Compound  Symmetry  Case  Functional  Remark  Change in volume per atom [%]
HfFeZn4  F-43m  Ta substituting for Hf, 1 in 4  DFT (r2SCAN)  doubtful: the cells may be in different spin or electronic states, so their differences needn't come from the stated change  3.314